Simulation summary

V4Rh5Cu [P4/mmm] by r²SCAN => orbital-resolved DOS at E_F for V 3d (eV⁻¹ per V atom) 1.20, orbital-resolved DOS at E_F for Rh 4d (eV⁻¹ per Rh atom) 0.44, orbital-resolved DOS at E_F for Cu 3d (eV⁻¹ per Cu atom) 0.27